First-principles data

[PBE0-D3(BJ) on r2SCAN+rVV10 geometries] sp²-hybridized amorphous BN, reaction B-N + NH3 → B-NH2 + H-N of one molecule with one B-N bond, attack on B bonded to 3 N, cleaving one typical 1.47 Å bond to N that links 3 B, at 110° and 122° to that bond (remark: barely checked against measurements; the glass is a bond-switching model; probably about 0.2 eV too low, to judge by coupled cluster on molecules; the attacked bond doesn't fully break): ETS (vs. free gas + empty glass) = 1.40 eV
[transition-state theory on optB88-vdW//r2SCAN+rVV10] clean W(110), reaction CoCp2 → C10H9Co* + H* (by C-H scission; CoCp2 = bis(cyclopentadienyl)cobalt), 1.13 nm² surface unit cell, gas-phase pressure of 10 Pa (remark: r2SCAN+rVV10 missed its lab check on sticking probabilities; assumes that the H is carried off; the adsorbed molecule has a nearly broken bond): log10(net TOF / s⁻¹) at 150 °C, without competing reactions = -0.6, log10(net TOF / s⁻¹) at 250 °C, without competing reactions = 2.2, log10(net TOF / s⁻¹) at 350 °C, without competing reactions = 3.8, log10(net TOF / s⁻¹) at 450 °C, without competing reactions = 4.1
[ωB97M-V/SMD//B3LYP-D4] the aqueous cleavage of the Si-Cl bond of SiH(SiH3)2-Cl (a cluster model of silicon after a halogen's etch) by water, 3 further explicit waters, in pure water, an alternative to the lowest path found, direct path with no adduct (remark: this method missed its lab check): ΔG‡ at 25 °C (maximum rise in G from the reactants or any prior minimum) = 34.9 kJ mol⁻¹
[HSE06 on r2SCAN+rVV10 geometries] Pca2₁ HfO₂ with 3.12% Sr on cation sites, compensated by vacancies on 1.56% of O sites, (001) film, equibiaxial strain -3%, one SQS realization (Hf₃₁SrO₆₃), lowest unconstrained path found for polarization switching in 32 f.u.: calculated E_gap (at the transition state) = 5.73 eV
[HSE06 hybrid DFT] Al adatom defect in free-standing monolayer MoSe₂ (2H phase) (remark: the spin is unsure; may be a broken-symmetry spin state; such sites, shapes and spins missed their lab check): net magnetic moment from spin at q = -1 = 0.0 Bohr magnetons
[DD-r2SCAN] α-quartz SiO₂, carbon atom occupying an oxygen lattice site, energetically preferred configuration in each charge state (remark: the supercell may bias an open shell's anisotropy; not checked against measurements): lowest diagonal component of the elastic dipole tensor in its principal axes, for charge state -1 and a Fermi level at the valence band edge (positive if it swells the crystal) = -1.0 eV, P2 (principal elastic dipole components ordered P1 ≤ P2 ≤ P3, positive = expansive), q = -1, EF = E_VBM = 1.4 eV, largest elastic dipole eigenvalue at charge -1, Fermi energy at the valence-band maximum (positive if the lattice expands) = 6.3 eV
[HSE06 ΔSCF on r2SCAN geometries] monoclinic HfO2 in P21/c, Ir on Hf's site, charge -3, atom: Ir with 4 O at 2.01 to 2.08 Å and 1 Hf at 2.66 Å, part of the defect (remark: such values missed their lab check, which had only other elements; the frozen core may make Ir's shifts too large): Ir 4f XPS chemical shift vs. Ir on the Hf site (q = -1) = -3.01 eV
[r2SCAN+rVV10] pseudomorphic tantalum on zirconium (0001), 1 ML (remark: the slab's magnetism may be an artefact): E_vac − EF = 4.55 eV, min. distance, first deposited layer to substrate zirconium atoms = 2.93 angstrom, unsigned Hirshfeld spin moment per atom in the outermost layer = 0.37 Bohr magnetons, d-band center of the top layer relative to the Fermi level = 0.84 eV
[DFT (PBEsol)] anatase (TiO₂), chlorine interstitial migration, path: the lowest for long-range travel within one plane, charge +1 (remark: a rival form or path lies close; not checked against measurements): lowest eigenvalue of the saddle-point elastic dipole tensor relative to the orientation-averaged ground state (positive for lattice expansion) = -7.0 eV, intermediate principal component of the activation elastic dipole, saddle point minus orientation-averaged ground state (positive if it expands the crystal) = 6.3 eV, ΔP_max, largest principal elastic dipole of the transition state after subtracting the orientation-averaged ground-state dipole (positive for dilatation of the crystal) = 15.1 eV
[PBE0-D3(BJ)//ωB97X-D3(BJ)] gas-phase dissociative ionization e⁻ + IrMe(CO)4 → Ir(CO)4 + CH3⁺ + 2 e⁻ (remark: not checked against measurements): thermodynamic threshold energy at 0 K = 12.20 eV
[HSE06 on r2SCAN geometries] a-In–Ga–Zn–O with cation ratio In:Ga:Zn = 5:1:3, Zn atom (bonded to 3 O and 1 H; to 4 O without the defect; 1.65 Å from the defect) at an O vacancy holding one H (charge -1; as H on metal; the missing O was bonded to 1 Ga and 2 Zn; nearest metals Zn at 2.0 Å, Zn at 2.0 Å, Ga at 2.1 Å, In at 2.6 Å and Ga at 3.3 Å) (remark: such values missed their lab check; a learned potential made the glass; metals trap two of the electrons, and in HSE06 such forms are almost never as stable as charge +1): ⁶⁷Zn quadrupole coupling constant (C_Q) = 19.6 MHz
[r2SCAN meta-GGA] WSi₂ in I4/mmm, sodium atom occupying a silicon lattice site (remark: not checked against measurements; may not be converged with the cell's size): defect formation energy of dissolved Na, chemical potentials fixed by bulk Na and bulk Si = 3.31 eV
[B3LYP-D4/C-PCM] rupture of the Si–N linkage of Si(OH)₃-NH₂, a molecular model of silicon nitride, by HF together with acetic acid in aqueous medium, 1 M pre-complexed etchant, +3 explicit H2O, associative route (remark: this method missed its lab check; ωB97M-V's Si-N barriers are far below those from measured etch rates): increase in Gibbs energy at 25 °C across the pair of points setting the barrier in ωB97M-V = 12.1 kJ mol⁻¹
[HSE06 + Boltzmann transport with a constant mean free path] NbNiP₂ in Pnma, after r2SCAN structural relaxation, unit cell with b < a < c (remark: the same calculation in r2SCAN missed its lab check): Hall carrier concentration nH at 295 K (from the magnitude of the mean RH) = 1.18 ×10²² cm⁻³, μH(295 K) per nm of mean free path = 2.00 cm² V⁻¹ s⁻¹
[LAK ΔSCF on r2SCAN geometries] underdense amorphous InGaZnO₄ of density 4.75 g/cm³, O atom (of a hydroxyl; neighbours Zn at 1.96 Å (which has 4 O), In at 2.22 Å (5 O); H at 0.963 Å; 0.96 Å from the defect) at interstitial H (charge -1; as a hydroxyl; nearest metals Zn at 2.4 Å, In at 2.7 Å, Ga at 3.0 Å, Zn at 3.4 Å and Zn at 4.0 Å) (remark: a learned potential made the glass; metals trap two of the electrons, and in HSE06 such forms are almost never as stable as charge +1; includes a lasting rearrangement of the glass; without the cell's charged background, about 0.2 eV higher per unit of positive charge): O 1s core-level binding energy shift relative to the O average in the defect-free film = 1.50 eV
[optB88-vdW//rev-vdW-DF2] SiH₃_ad → SiH₂_ad + H_ad on PtSi (011) (Si-terminated, axes b < a < c) (remark: the same calculation in rev-vdW-DF2 missed its lab check; the saddle has no imaginary mode on a rigid slab): transition-state energy relative to the adsorbed reactant = 0.81 eV
[transition-state theory on optB88-vdW//r2SCAN+rVV10] bare Cu(111), tetraisopropoxohafnium adsorbed on a full inhibitor layer of aniline (bound by aniline → C6H6N* + ½ H2; 5.4 per nm²), less one molecule per cell,, 1.48 nm² cell, gas at 10 Pa (remark: not checked against measurements; with estimated vibrations): log10(θ) at adsorption-desorption equilibrium for the intact molecule, 250 °C, reactions ignored = -5.4
[rev-vdW-DF2] elementary step *Zn(C₂H₅) + *MoO₂I₂ → *Zn(C₂H₅)I + *MoO₂I on the Mo(110) surface (remark: this method missed its lab check; close to its periodic image, so may depend on the cell's size; no saddle, and the path may rise further; a reactant or product has no intact minimum): energy barrier of the proposed pathway from the isolated adsorbed reactants = 0.64 eV
[ωB97M-V//ωB97X-D3(BJ)] gaseous Mg(NH2)⁺, cation of: amidomagnesium: ground-state 2S + 1 value = 1
[ωB97M-V/SMD//B3LYP-D4 with no outer waters and a literature proton hydration energy] aqueous reaction of [MoO₂F₂(OH)]⁻ with H₂O to give [MoO₃F₂(H₂O)]²⁻ and H⁺ (remark: this method missed its lab check; the method's mean absolute error on like measurements is 4.1 log units): negative base-10 logarithm of the acid dissociation constant at 25 °C = 10.9, standard-state reaction Gibbs free energy (25 °C) = 62.4 kJ mol⁻¹
[r2SCAN meta-GGA] monoclinic (P21/c) ZrO2 with Y on 6.25% of the cation sites, Ce on 3.12% of the cation sites and compensating vacancies on 1.56% of the O sites, stress-free, one quasi-random Zr29Y2CeO63 cell: pseudocubic lattice parameter, shortest axis = 5.182 angstrom, middle pseudocubic lattice parameter = 5.243 angstrom, pseudocubic long-axis length = 5.347 angstrom
[RPBE-D3//r2SCAN+rVV10] SiH3(NEt2) adsorbed on bare α-Al2O3(0001), undissociated, 0.73 molecules/nm² (remark: not checked against measurements; partly dissociated, with a bond stretched by over 18%; at best metastable, as a reacted form is lower in r2SCAN+rVV10): Ead (negative values indicate attraction to the surface) = -2.20 eV
[HSE06 hybrid DFT] wurtzite ZnO, iron atom occupying a zinc lattice site, charge +1, spin 5/2, about C3v symmetry, nucleus: O with 4 Zn at 1.96 to 1.98 Å, 4.95 Å from the atom with the most spin, mean of 9 alike: ¹⁷O A-tensor eigenvalue of smallest magnitude = -0.10 MHz, oxygen-17 hyperfine interaction tensor eigenvalue with the middle absolute value = -0.12 MHz, ¹⁷O principal hyperfine coupling constant (largest in magnitude) = -0.64 MHz, core-polarisation term of the isotropic ¹⁷O HFCC = 0.07 MHz
[B3LYP-D4/C-PCM] second transition state in the aqueous cleavage of the Ge-Si bond of Ge(SiH3)(OH)2-SiH3 (a cluster model of SiGe) by F⁻ with NH4⁺, 3 further explicit waters, etchant at 1 mol/L, its parts already together, associative path; at this point: Ge-Si breaks: Ge–Si distance to the leaving group = 3.568 angstrom, imaginary-mode frequency νi (magnitude) = 60 cm⁻¹